Calculated properties

1. Al2Ni2PtRu, (110) film, thickness ~8 Å, Ag replacing the outermost Al atoms: r2SCAN average DOS within approximately ±0.2 eV of the Fermi level 0.781 states/eV per atom, spin polarisation of the electronic states near the Fermi level -2.01 %, largest local spin magnetic moment μ_spin 1.654 μB
2. SnV2 (space group I4/mmm): HSE06 average DOS within approximately ±0.2 eV of the Fermi level 0.474 states/eV per atom, average Fermi velocity 4.171 10⁵ m/s
3. Cu6Pt (10-11) surface (space group R-3), 12.9 Å slab: HSEsol average DOS within approximately ±0.2 eV of the Fermi level 0.247 states/eV per atom
4. TaRu5Si4 (space group P4/mmm): r²SCAN+rVV10+SOC (remark: doubtful) average DOS within approximately ±0.2 eV of the Fermi level 0.305 states/eV per atom
5. AlCo2W (space group P4/mmm): SOGGA average DOS within approximately ±0.2 eV of the Fermi level 0.462 states/eV per atom, average Fermi velocity 3.928 10⁵ m/s
6. CuNi2Ru (11-20) surface (space group P-6m2), 3.8 Å slab: PBEsol+SOC average DOS within approximately ±0.2 eV of the Fermi level 1.528 states/eV per atom, largest local spin magnetic moment μ_spin 0.454 μB, maximum on-site orbital magnetic moment (absolute value) 0.063 μB
7. Zr4HfC4N (110) surface (space group I4/mmm), 9.3 Å slab: HSE06 average DOS within approximately ±0.2 eV of the Fermi level 0.133 states/eV per atom
8. Ga6Co5Mn (001) surface (space group Immm), 18.0 Å slab: r2SCAN average DOS within approximately ±0.2 eV of the Fermi level 0.399 states/eV per atom, spin polarisation of the electronic states near the Fermi level 2.97 %, largest local spin magnetic moment μ_spin 3.514 μB
9. Cu2PdSc2, (110) film, roughly 12 angstroms thick, using the ordered phase's crystallographic axes, outermost copper atoms replaced by gold: r2SCAN average DOS within approximately ±0.2 eV of the Fermi level 0.552 states/eV per atom
10. Co4RhTi5 (110) surface (space group P4/mmm), 8.3 Å slab: r2SCAN (remark: doubtful) average DOS within approximately ±0.2 eV of the Fermi level 0.614 states/eV per atom, spin polarisation of the electronic states near the Fermi level 30.06 %, largest local spin magnetic moment μ_spin 1.357 μB
11. SnPtSc2 (010) surface (space group P2_1/m), 8.8 Å slab: MGGAC average DOS within approximately ±0.2 eV of the Fermi level 0.450 states/eV per atom
12. PdNi2B (space group Cmcm), (001) surface, 10.0 Å film: PBEsol average DOS within approximately ±0.2 eV of the Fermi level 0.666 states/eV per atom
13. ScHfN2 (space group R-3m), (11-20) surface, 4.8 Å film: HSE12s average DOS within approximately ±0.2 eV of the Fermi level 0.452 states/eV per atom
14. Nb2CSSe (space group P3m1), sheet, 1 layer: LDA average DOS within approximately ±0.2 eV of the Fermi level 0.240 states/eV per atom
15. V3B2 (101) surface (space group P4/mbm), 9.2 Å slab: PBEsol average DOS within approximately ±0.2 eV of the Fermi level 0.586 states/eV per atom
16. Y4Ag2ZnAl (space group R-3m), (10-10) surface, 5.8 Å film: r2SCAN average DOS within approximately ±0.2 eV of the Fermi level 0.754 states/eV per atom